DFT results

HCOOH(ads) on F-precovered Ir(111) with an F areal density of 11.6 × 10^14 cm⁻², simulation cell of 1.03 nm² in the surface plane
functional: rev-vdW-DF2
d_min(O–Ir), adsorbate O to surface Ir: 2.11 Å
longest intra-adsorbate O-C bond length: 1.27 Å
adsorbate C–H bond length: 1.10 Å
adsorbate O–H bond length: 1.02 Å